H2O adsorbed on Ru(0001) precovered with 1.9 (MeCp) per nm², 1.59 nm² cell by r2SCAN+rVV10//rev-vdW-DF2 (remark: the same calculation in rev-vdW-DF2 missed its lab check on clean surfaces) → surface binding energy of the adsorbate, E$_{b}$ (negative if bound) -0.65 eV
amorphous CaMgSi$_{2}$O$_{6}$ network, reaction Mg-O + NH3 → Mg-NH2 + H-O of one molecule with one Mg-O bond, at one 2.19 Å bond picked as typical, with the attacked Mg bonded to 6 O, and the leaving O to 1 Si, 2 Mg and 1 Ca at angles of 93°, 113° and 138° to the bond by r2SCAN on r2SCAN+rVV10 geometries (remark: the same calculation in r2SCAN+rVV10 missed its lab check on reaction energies; a learned potential made the glass; other bonds change too; the search is unsure in glasses with a metal) → product-state energy with the free molecule plus empty glass as the zero of energy (negative = more stable) 1.78 eV
SiH3 adsorbed on Si-terminated TaSi2(10-12) precovered with 7.9 Br per nm², 1.53 nm² cell by RPBE//rev-vdW-DF2 (remark: the same calculation in rev-vdW-DF2 missed its lab check on clean surfaces; the surface itself rearranges; an adsorbed state may be short-lived; the layer has a lower arrangement that the search missed; may include a further rebuilding of the surface) → reaction energy of formation from gaseous SiH$_{4}$ and gaseous H$_{2}$ 1.34 eV, weakening of adsorption relative to the clean surface (positive if weaker) 1.71 eV
amorphous Ga-Zn-O with Ga:Zn = 2:1, O atom (neighbours Ga at 1.89 Å (which has 4 O), Ga at 1.91 Å (5 O), Ga at 1.98 Å (5 O), Zn at 2.12 Å (4 O); 3.74 Å from the defect) at an O vacancy (charge +2; the missing O was bonded to 2 Ga and 1 Zn; nearest metals Zn at 2.2 Å, Ga at 2.9 Å, Ga at 3.4 Å, Ga at 3.4 Å and Zn at 3.4 Å) by HSE06 on r2SCAN geometries (remark: such values missed their lab check; a learned potential made the glass; includes a lasting rearrangement of the glass) → C_Q (e²qQ/h) of ¹⁷O 3.80 MHz, electric-field-gradient (EFG) asymmetry η 0.31
amorphous In-Ga-Zn oxide (In:Ga:Zn = 1:4:1), O atom (bonded to 3 Ga; 2.73 Å from the defect) at an O vacancy with one H 3.1 Å away (charge -1; as H on metal; the missing O was bonded to 3 Ga; the metals nearest to the vacant site are Ga at 1.6 Å, Ga at 2.3 Å, Ga at 2.6 Å, Ga at 3.0 Å and Zn at 3.2 Å) by r2SCAN (remark: not checked against measurements; a learned potential made the glass; it may ionize in a larger cell; metals trap two of the electrons, and in HSE06 such forms are almost never as stable as charge +1; includes a lasting rearrangement of the glass; without the cell's charged background, about 0.2 eV higher per unit of positive charge; with the core hole its sign may differ) → ΔE$_{B}$(O 1s, initial state) with respect to the pristine-film O average -0.15 eV, initial-state ΔBE(O 1s) vs. the same atom without the defect -0.23 eV
amorphous In-Ga-O with In:Ga = 1:5, O atom (bonded to 3 Ga; 2.89 Å from the defect) at an O vacancy holding one H (charge +1; as H on metal; the missing O was bonded to 3 Ga; nearest metals Ga at 1.7 Å, Ga at 2.1 Å, Ga at 2.2 Å, Ga at 3.4 Å and Ga at 3.6 Å) by LAK on r2SCAN geometries (remark: such values missed their lab check; a learned potential made the glass; the structure isn't a minimum in HSE06) → C_Q (e²qQ/h) of ¹⁷O 5.75 MHz
vacant O site with NH introduced, near the interface of amorphous HfO$_{2}$ on amorphous SiO$_{2}$, 1.2 Å deep in a-HfO$_{2}$, measured from interface 1 by TASK (remark: one site in one model; the passivant doesn't stay bonded at the defect; includes a wider rearrangement of the stack; an unsure charge correction; its depth differs with its charge; the same calculation in HSE06 missed its lab check) → +6/+5 CTL referenced to the VBM of amorphous HfO$_{2}$ 0.75 eV, +5/0 CTL referenced to the VBM of amorphous HfO$_{2}$ 1.27 eV
4H-SiC in P63mc, Sc on C's site, 4H polytype, hexagonal (h) C site, charge +3, 2 unpaired electrons, Sc relaxed off the site, like an interstitial beside a vacancy, no free-carrier scattering, 1e20 defects/cm³ by r2SCAN + T-matrix and Boltzmann transport (remark: this method missed its lab check on dopants that give free carriers; leaves out scattering by the defect's spin or reorientation) → average phonon-defect scattering rate at 2 THz due to the mass difference only 0.10 ns⁻¹, average phonon-defect scattering rate at 3 THz due to the mass difference only 0.59 ns⁻¹, average phonon-defect scattering rate at 4 THz due to the mass difference only 2.3 ns⁻¹, average phonon-defect scattering rate at 6 THz due to the mass difference only 22 ns⁻¹, average phonon-defect scattering rate at 8 THz due to the mass difference only 95 ns⁻¹, average phonon-defect scattering rate at 12 THz due to the mass difference only 36 ns⁻¹
amorphous In-Zn-O with In:Zn = 2:1, Zn atom (with a share of the trapped electrons; neighbours O at 1.94, 2.05 and 2.08 Å; nearest metal Zn at 2.41 Å; 1.74 Å from the defect) at an O vacancy with one H 3.7 Å away (charge -1; as H on metal; the missing O was bonded to 1 In and 2 Zn; the metals nearest to the vacant site are Zn at 1.7 Å, In at 1.8 Å, Zn at 1.8 Å, Zn at 3.0 Å and In at 3.4 Å) by HSE06 ΔSCF on r2SCAN geometries (remark: not checked against measurements; a learned potential made the glass; it may ionize in a larger cell; metals trap two of the electrons, and in HSE06 such forms are almost never as stable as charge +1; without the cell's charged background, about 0.2 eV higher per unit of positive charge) → Zn 2p BE shift vs. mean Zn BE of the defect-free film -0.32 eV
amorphous In-Ga-O with In:Ga = 2:1, In atom (bonded to 6 O; 3.51 Å from the defect) at interstitial H (charge -1; as a hydroxyl; nearest metals In at 2.4 Å, In at 2.5 Å, In at 2.5 Å, In at 2.9 Å and Ga at 3.2 Å) by HSE06 on r2SCAN geometries (remark: such values missed their lab check, which had only other elements; a learned potential made the glass; it may ionize in a larger cell; metals trap two of the electrons, and in HSE06 such forms are almost never as stable as charge +1; includes a lasting rearrangement of the glass) → ¹¹⁵In C_Q 249 MHz
twofold-coordinated O with a dangling bond (bonded to two Hf) near the a-HfO$_{2}$/monolayer-MoS$_{2}$ interface, 1.2 Å deep in a-HfO$_{2}$, measured from interface 2 by r2SCAN+rVV10 (remark: one site in one model; shallow levels aren't counted) → lowest-energy charge state when the Fermi level lies at the monolayer MoS$_{2}$ valence-band edge 0.00 e, stable charge state with the Fermi level at the conduction band minimum of monolayer MoS$_{2}$ -1 e
CuAl2 in I4/mcm, randomly placed P atoms on Al sites, 11.9 per 100 lattice sites, or 18% of the Al sites by PBEsol (remark: many defects may have changed form on relaxing; not fully relaxed) → root-mean-square displacement of atoms from their ideal lattice positions 0.25 Å, maximum principal strain relative to the perfect crystal at equal volume, in any cell, ±2 percentage points 1.8 %
monoclinic HfO2 in P21/c, F on O's site next to Nb on Hf's site, charge -1, spin 1/2, on the O site with 3 Hf at a mean 2.08 Å, about C1 symmetry, nucleus: Hf with 7 O at 2.01 to 2.29 Å, 4.01 Å from the atom with the most spin by r2SCAN on HSE06 geometries (remark: this charge is never the stable one) → N↑ − N↓ in the atom's Voronoi cell 0.005 electrons
hydroxylated wz-ZnO(0001) with 5.6 OH per nm² in bridging positions, band of the antisymmetric Si-C stretch of CH3 bonded to Si (mixed with the rock of CH3 bonded to Si; 2 modes per cell) at the reacting site after the step O-H* + SiMe3(NMe2) → O-SiMe3* + HNMe2, in-plane cell area of 1.1 nm² by PBEsol (remark: not checked against measurements; the slab has an unscreened polarization field; the product may have lower forms) → infrared intensity per cell for polarization perpendicular to the surface 0.1 km/mol
diamond cubic silicon in #227, defect pair of a substitutional Sb atom and a substitutional C atom, total spin moment of 0 μB in the +1 charge state and 1 μB in the 0 charge state by r2SCAN (remark: the pair isn't bound at some charges) → mass-weighted displacement ΔQ between charge states +1 and 0 1.96 amu^½ Å, maximum ionic displacement between the +1 and 0 charge states 0.31 Å
dissociative electron ionization of gas-phase LaCl$_{3}$(thf) in which the charge goes to the released oxolane, with neutral LaCl$_{3}$ and 2 outgoing electrons, thf: tetrahydrofuran by PBE0-D3(BJ)//ωB97X-D3(BJ) (remark: not checked against measurements) → thermochemical threshold E$_{th}$(0 K) 10.38 eV